When Nb₄C₃Si MAX phase is calculated with r2SCAN (remark: doubtful), the density of states within about 0.4 eV of the Fermi level is 0.385 states/eV per atom.
We ran r2SCAN on delta-AuSn in P63/mmc (remark: doubtful) and found that its density of states within about 0.4 eV of the Fermi level is 0.304 states/eV per atom.
We ran PBE on iron-site platinum (PtFe) (8-fold site) in CoRh₄Fe₅ in P4/m (10% Pt doping) (remark: doubtful: the average over energy may be far from the value at the Fermi level itself, and can even change the other way) and found that its density of states within about 0.4 eV of the Fermi level is 0.955 states/eV per atom and its spin polarisation near the Fermi level is -42.82 %.
When costibite CoSbS in Pmn21 is calculated with PBEsol, the density of states within about 0.4 eV of the Fermi level is 0.260 states/eV per atom.
We ran r2SCAN+rVV10 on WZrK₂O₆ in P4/mmm (remark: doubtful) and found that its density of states within about 0.4 eV of the Fermi level is 0.074 states/eV per atom.
When BiY₂O₂ in I4/mmm (at a (001) biaxial strain of -0.75%, indices referred to the ordered structure's axes) is calculated with PBEsol, the density of states within about 0.4 eV of the Fermi level is 0.120 states/eV per atom.
We ran GFN1-xTB (tight binding) on neutral silicon on the carbon site (SiC) in CSi₇ in P4̄m2 (32-atom simulation cell) and found that its density of states within about 0.4 eV of the Fermi level is 0.102 states/eV per atom.
When a two-dimensional structure of TiBr₃ is calculated with PBE (remark: doubtful), the density of states within about 0.4 eV of the Fermi level is 0.765 states/eV per atom and the spin polarisation near the Fermi level is 98.23 %.
We ran LDA on Zr2S3Se in P3m1 (remark: doubtful) and found that its density of states within about 0.4 eV of the Fermi level is 0.302 states/eV per atom.
When fluorite-type CuAl₂ is calculated with vdW-DF-C09, the density of states within about 0.4 eV of the Fermi level is 0.276 states/eV per atom.
We ran PBE+D3 on copper-site aluminum (AlCu) in CuBr₂ in C2/m (25% Al-doped, under -0.8% (001) epitaxial strain) (remark: doubtful: the average over energy may be far from the value at the Fermi level itself, and can even change the other way) and found that its density of states within about 0.4 eV of the Fermi level is 0.534 states/eV per atom.
When a neutral copper-site vacancy (VCu) in GaCuS₂ in Pmn2₁ (32-atom simulation cell) is calculated with r2SCAN+SOC, the density of states within about 0.4 eV of the Fermi level is 0.121 states/eV per atom.